Simulation summary

optB88-vdW//rev-vdW-DF2 gives the elementary step cyclo[CCH2CH2CHCHCH2CH2CH]* → cyclo[CCCH2CH2CHCHCH2CH2]* + H* on the Ir(100) surface (remark: not checked against measurements) a reaction energy at infinite separation of the adsorbed species of -0.70 eV.
DFT (r2SCAN) gives an O atom (bonded to 2 In and 2 Zn; 2.82 Å from the defect) at interstitial H (charge -1; as H on metal; nearest metals In at 1.8 Å, Zn at 1.9 Å, Zn at 2.1 Å, In at 2.9 Å and In at 2.9 Å) in amorphous indium zinc oxide with an atomic In:Zn ratio of 1:2 (remark: such values missed their lab check; a learned potential made the glass; usually not the lowest form at this charge) a ¹⁷O C_Q of 2.38 MHz and an asymmetry ηQ of the quadrupole coupling tensor of 0.88.
LAK on r²SCAN geometries predicts that Zn2SnO4 (P4122) doped to 1.5×10²¹ cm⁻³ with Mo on the Sn sublattice (12.5% of sites) (periodic array of neutral dopants, at the undoped r2SCAN lattice, no spin-orbit coupling) (remark: not checked against measurements) has a calculated average energy of the spin-majority Mo d gap state, referenced to the valence-band maximum of 1.66 eV, a calculated bottom of the majority-spin Mo d level in the gap, above the valence band edge of 1.56 eV, a calculated highest energy of the majority-spin Mo d-like gap state above the top of the valence band of 1.76 eV, an occupation of the Mo d level in the gap, majority spin of 100 % and a Mo weight of the majority-spin Mo d level in the band gap of 72 %.
hybrid DFT (HSE06) predicts that an O vacancy with added 2 Cl near the interface of SiO2 on Si(001) (model 2) (0.8 Å into the Si from interface 1) (remark: one site in one model; this method missed its lab check) has an isotropic HFCC (29Si) of the atom with the largest spin population, charge state +1 of -197.0 MHz.
r²SCAN+rVV10 gives a single Bi adatom at an A step (with a square microfacet) of Os(0001) a step attachment energy at the ascending step edge, relative to the terrace (negative if bound to the step) of -1.209 eV.
r²SCAN+rVV10 gives wurtzite Al0.75Sc0.25N with compensating vacancies on 2.08% of the cation sites and compensating vacancies on 2.08% of the N sites (stress-free, one quasi-random Al35Sc12N47 cell, uniform polarization reversal through the layered hexagonal structure) (remark: this method missed its lab check; real films switch at far lower fields) an intrinsic coercive field from max. dE/dP along the path, forward switching of 13.7 MV/cm and a backward-switching intrinsic Ec, from the steepest gradient of the energy–polarization path of 15.1 MV/cm.
r²SCAN+rVV10 predicts that the band of the bend of OH bonded to Si (2 modes per cell) at the reacting site before the step O-HfI3* + H2S → O-HfI2(SH)* + HI (earlier: HfI4 binds at O-H and loses I as HI) on (101)-oriented alpha-cristobalite SiO2 with 4.9 Q3 Si-OH surface sites per nm² (1.6 nm² cell) has a weight of the assigned motion in the band of 72 %.
hybrid DFT (HSE06) predicts that Ti on Si's site next to interstitial H in beta-Si3N4 (P63/m) (net spin 0 μB at charge -1 and 1 μB at charge -2) (remark: such values missed their lab check) has a free-to-bound emission linewidth at 0 K (hole capture in charge state -2) of 0.57 eV.
B3LYP-D4/C-PCM predicts that the intermediate in the aqueous oxidation of the Si-Sb bond of SiF3-SbH2 (a cluster model of antimony-doped silicon) by H2O2 (3 further explicit waters, etchant at 1 mol/L, multistep oxidation; at this point: adduct) has a Si-Sb bond distance (bond to the leaving group) of 2.619 Å, a Si-O bond length (entering group) of 1.796 Å and an angle subtended at the central atom by the added group and the leaving group of 86 deg.
DFT (LDA) gives wurtzite GaN with Sr on 16.7% of the cation sites and Sn on 16.7% of the cation sites (stress-free, one quasi-random Ga32Sr8Sn8N48 cell) (remark: not checked against measurements; the gap is narrow, which makes responses unsure; linear only in small strains; functionals disagree widely) a thickness-mode electromechanical coupling coefficient kt² of 1.4 %.
RPBE predicts that Ti diffusion along the coincidence interface of Ru(0001) with Ti-terminated TiN(111) (matched at 16:13 surface cells, rotated by 13.9°, TiN strained by 0.3% and 0.3%) (remark: the same calculation in r2SCAN missed its lab check; an idealized interface) has an Em of the substitutional Ti–Ru vacancy pair along [2-1-10] of 2.30 eV and an Em of the substitutional Ti–Ru vacancy pair along [01-10] of 2.30 eV.
DFT (LDA) gives barium-doped ZrO2, antipolar orthorhombic phase (Pbca), 6.25% of cation sites doped, 3.12% of oxygen sites vacant as compensation (clamped to the polar phase's (001) plane at -2% biaxial strain, in its own lowest orientation, one quasi-random Zr30Ba2O62 cell) (remark: not checked against measurements) a relative energy with respect to the ferroelectric Pca2_1 film of -48.6 meV per formula unit.